We ran r²SCAN + spin-orbit coupling on C20H22O4 (space group C2) and found that its energy separation of the spin-split valence bands is 0.00 meV and its conduction-band spin splitting Δc is 0.00 meV.

We ran r²SCAN + spin-orbit coupling on sodium zinc rhodium fluoride (NaZnRhF6) (space group P-31c) and found that its energy separation of the spin-split valence bands is 0.00 meV, its spin-splitting parameter α of the valence band is 0.00 eV Å, its conduction-band spin splitting Δc is 0.00 meV and its spin-splitting coefficient α for conduction electrons is 0.00 eV Å.

When Rb4SiO4 (space group P-1) is calculated with r²SCAN + spin-orbit coupling, the energy separation of the spin-split valence bands is 0.00 meV, the spin-splitting parameter α of the valence band is 0.00 eV Å, the conduction-band spin splitting Δc is 0.00 meV and the spin-splitting coefficient α for conduction electrons is 0.00 eV Å.

When C7H3NO6U (space group P21/c) is calculated with r²SCAN + spin-orbit coupling, the energy separation of the spin-split valence bands is 0.00 meV, the spin-splitting parameter α of the valence band is 0.00 eV Å, the conduction-band spin splitting Δc is 0.00 meV and the spin-splitting coefficient α for conduction electrons is 0.00 eV Å.

When mercurous azide (space group P21/c) is calculated with r²SCAN + spin-orbit coupling, the energy separation of the spin-split valence bands is 0.00 meV, the spin-splitting parameter α of the valence band is 0.00 eV Å, the conduction-band spin splitting Δc is 0.00 meV and the spin-splitting coefficient α for conduction electrons is 0.00 eV Å.

We ran r²SCAN + spin-orbit coupling on KLiZrCl6 (space group P-31c) and found that its energy separation of the spin-split valence bands is 0.00 meV, its spin-splitting parameter α of the valence band is 0.00 eV Å, its conduction-band spin splitting Δc is 0.00 meV and its spin-splitting coefficient α for conduction electrons is 0.00 eV Å.

We ran r²SCAN + spin-orbit coupling on sodium cadmium platinum oxide (Na2CdPt2O6) (space group C2/m) and found that its energy separation of the spin-split valence bands is 0.00 meV, its spin-splitting parameter α of the valence band is 0.00 eV Å, its conduction-band spin splitting Δc is 0.00 meV and its spin-splitting coefficient α for conduction electrons is 0.00 eV Å.

When potassium silver iridium chloride (K2AgIrCl6) (space group R-3) is calculated with r²SCAN + spin-orbit coupling, the energy separation of the spin-split valence bands is 0.00 meV, the spin-splitting parameter α of the valence band is 0.00 eV Å, the conduction-band spin splitting Δc is 0.00 meV and the spin-splitting coefficient α for conduction electrons is 0.00 eV Å.

We ran r²SCAN + spin-orbit coupling on RbBiZnO3 (space group P21/m) and found that its energy separation of the spin-split valence bands is 0.00 meV, its spin-splitting parameter α of the valence band is 0.00 eV Å, its conduction-band spin splitting Δc is 0.00 meV and its spin-splitting coefficient α for conduction electrons is 0.00 eV Å.

When hafnium tin oxide (HfSnO4) (space group Cmmm) is calculated with r²SCAN + spin-orbit coupling, the energy separation of the spin-split valence bands is 0.00 meV, the spin-splitting parameter α of the valence band is 0.00 eV Å, the conduction-band spin splitting Δc is 0.00 meV and the spin-splitting coefficient α for conduction electrons is 0.00 eV Å.

When mercury indium tin bromide (HgIn2SnBr4) (space group C2/m) is calculated with r²SCAN + spin-orbit coupling, the energy separation of the spin-split valence bands is 0.00 meV, the spin-splitting parameter α of the valence band is 0.00 eV Å, the conduction-band spin splitting Δc is 0.00 meV and the spin-splitting coefficient α for conduction electrons is 0.00 eV Å.

We ran r²SCAN + spin-orbit coupling on cesium potassium lead chloride (CsKPbCl4) (space group I4mm) and found that its energy separation of the spin-split valence bands is 8 meV, its spin-splitting parameter α of the valence band is 0.35 eV Å, its conduction-band spin splitting Δc is 72 meV and its spin-splitting coefficient α for conduction electrons is 1.1 eV Å.

We ran r²SCAN + spin-orbit coupling on anorthite (CAS2) (space group P-1) and found that its energy separation of the spin-split valence bands is 0.00 meV, its spin-splitting parameter α of the valence band is 0.00 eV Å, its conduction-band spin splitting Δc is 0.00 meV and its spin-splitting coefficient α for conduction electrons is 0.00 eV Å.

When cesium rubidium platinum sulfide (CsRbPtS2) (space group Imm2) is calculated with r²SCAN + spin-orbit coupling, the energy separation of the spin-split valence bands is 0.00 meV and the conduction-band spin splitting Δc is 6 meV.

We ran r²SCAN + spin-orbit coupling on platinum tin sulfide (PtSnS4) (space group C2/m) and found that its energy separation of the spin-split valence bands is 0.00 meV, its spin-splitting parameter α of the valence band is 0.00 eV Å, its conduction-band spin splitting Δc is 0.00 meV and its spin-splitting coefficient α for conduction electrons is 0.00 eV Å.

We ran r²SCAN + spin-orbit coupling on calcium gallium tin hydride (CaGaSnH) (space group P3m1) and found that its energy separation of the spin-split valence bands is 0.00 meV and its conduction-band spin splitting Δc is 15 meV.

When C15H16O3S (space group Pc) is calculated with r²SCAN + spin-orbit coupling, the energy separation of the spin-split valence bands is 0.00 meV and the conduction-band spin splitting Δc is 0.00 meV.

When C20H24N2O6S2 (space group P-1) is calculated with r²SCAN + spin-orbit coupling, the energy separation of the spin-split valence bands is 0.00 meV, the spin-splitting parameter α of the valence band is 0.00 eV Å, the conduction-band spin splitting Δc is 0.00 meV and the spin-splitting coefficient α for conduction electrons is 0.00 eV Å.

When ordered Hg0.5Cd0.5At2 (space group P-4m2) is calculated with r²SCAN + spin-orbit coupling, the energy separation of the spin-split valence bands is 11 meV, the spin-splitting parameter α of the valence band is 0.74 eV Å, the conduction-band spin splitting Δc is 0.00 meV and the spin-splitting coefficient α for conduction electrons is 0.12 eV Å.

When K2TaF7 (space group Pnma) is calculated with r²SCAN + spin-orbit coupling, the energy separation of the spin-split valence bands is 0.00 meV, the spin-splitting parameter α of the valence band is 0.00 eV Å, the conduction-band spin splitting Δc is 0.00 meV and the spin-splitting coefficient α for conduction electrons is 0.00 eV Å.

We ran r²SCAN + spin-orbit coupling on zinc beryllium sulfide (ZnBeS2) (space group P-4m2) and found that its energy separation of the spin-split valence bands is 0.00 meV and its conduction-band spin splitting Δc is 0.00 meV.

When potassium sodium silver phosphide (K3NaAg2P2) (space group Pm) is calculated with r²SCAN + spin-orbit coupling, the energy separation of the spin-split valence bands is 0.00 meV, the conduction-band spin splitting Δc is 0.00 meV and the spin-splitting coefficient α for conduction electrons is 0.17 eV Å.

We ran r²SCAN + spin-orbit coupling on potassium thallium sulfide (K2Tl2S3) (space group C2/m) and found that its energy separation of the spin-split valence bands is 0.00 meV, its spin-splitting parameter α of the valence band is 0.00 eV Å, its conduction-band spin splitting Δc is 0.00 meV and its spin-splitting coefficient α for conduction electrons is 0.00 eV Å.

When C14H14F6N2O6S2 (space group P-1) is calculated with r²SCAN + spin-orbit coupling, the energy separation of the spin-split valence bands is 0.00 meV, the spin-splitting parameter α of the valence band is 0.00 eV Å, the conduction-band spin splitting Δc is 0.00 meV and the spin-splitting coefficient α for conduction electrons is 0.00 eV Å.

When sodium indium actinium fluoride (Na2InAcF8) (space group P2/m) is calculated with r²SCAN + spin-orbit coupling, the energy separation of the spin-split valence bands is 0.00 meV, the spin-splitting parameter α of the valence band is 0.00 eV Å, the conduction-band spin splitting Δc is 0.00 meV and the spin-splitting coefficient α for conduction electrons is 0.00 eV Å.

We ran r²SCAN + spin-orbit coupling on potassium calcium fluoride (K2Ca3F8) (space group C2/m) and found that its energy separation of the spin-split valence bands is 0.00 meV, its spin-splitting parameter α of the valence band is 0.00 eV Å, its conduction-band spin splitting Δc is 0.00 meV and its spin-splitting coefficient α for conduction electrons is 0.00 eV Å.

We ran r²SCAN + spin-orbit coupling on CaMg2CrN4 (space group Pmn21) and found that its energy separation of the spin-split valence bands is 0.00 meV, its spin-splitting parameter α of the valence band is 0.08 eV Å and its conduction-band spin splitting Δc is 9 meV.

We ran r²SCAN + spin-orbit coupling on KYGeS4 (space group P21) and found that its energy separation of the spin-split valence bands is 0.00 meV and its conduction-band spin splitting Δc is 2 meV.

When Pb3(SeO3)2Cl2 (space group C2/c) is calculated with r²SCAN + spin-orbit coupling, the energy separation of the spin-split valence bands is 0.00 meV, the spin-splitting parameter α of the valence band is 0.00 eV Å, the conduction-band spin splitting Δc is 0.00 meV and the spin-splitting coefficient α for conduction electrons is 0.00 eV Å.

When lithium orthoniobate (space group C2/m) is calculated with r²SCAN + spin-orbit coupling, the energy separation of the spin-split valence bands is 0.00 meV, the spin-splitting parameter α of the valence band is 0.00 eV Å, the conduction-band spin splitting Δc is 0.00 meV and the spin-splitting coefficient α for conduction electrons is 0.00 eV Å.

When C12H12Br2CdN2O2 (space group P-1) is calculated with r²SCAN + spin-orbit coupling, the energy separation of the spin-split valence bands is 0.00 meV, the spin-splitting parameter α of the valence band is 0.00 eV Å, the conduction-band spin splitting Δc is 0.00 meV and the spin-splitting coefficient α for conduction electrons is 0.00 eV Å.

When PbIBr (space group P3m1) is calculated with r²SCAN + spin-orbit coupling, the energy separation of the spin-split valence bands is 25 meV, the spin-splitting parameter α of the valence band is 0.38 eV Å, the conduction-band spin splitting Δc is 38 meV and the spin-splitting coefficient α for conduction electrons is 0.65 eV Å.